* Au$_{3}$In$_{5}$Sn$_{3}$Sb (space group Amm2), -1.5% biaxial strain in the (001) plane: PBE density of states within about 0.4 eV of the Fermi energy 0.415 states/eV per atom
* WMo$_{3}$O$_{8}$ (space group Cmmm): revPBE density of states within about 0.4 eV of the Fermi energy 0.325 states/eV per atom
* Ta$_{5}$MoC$_{6}$ (space group C2/m): PBEsol density of states within about 0.4 eV of the Fermi energy 0.348 states/eV per atom
* In (space group R$\bar{3}$m): r2SCAN density of states within about 0.4 eV of the Fermi energy 0.414 states/eV per atom
* Fe$_{2}$GeS$_{4}$ (space group Fd$\bar{3}$m), -0.8% biaxial strain in the (001) plane: PBE density of states within about 0.4 eV of the Fermi energy 0.499 states/eV per atom
* Ni$_{8}$GeSi$_{7}$ (space group Cm), +1.6% biaxial strain in the (001) plane, other dimensions held: PBEsol density of states within about 0.4 eV of the Fermi energy 0.301 states/eV per atom, direction-averaged in-plane stress σ$_{ip}$ (positive for tension) 5.699 GPa
* Ti$_{8}$CN$_{3}$ (space group C222), +3.6% biaxial strain in the (001) plane: PBE density of states within about 0.4 eV of the Fermi energy 0.547 states/eV per atom
* ZnNi$_{2}$O$_{4}$ (space group Imma), -2.25% uniaxial strain along [100]: r2SCAN density of states within about 0.4 eV of the Fermi energy 0.404 states/eV per atom, spin polarization around the Fermi energy -10.93 %, largest single-site spin moment (m$_{max}$) 1.241 Bohr magnetons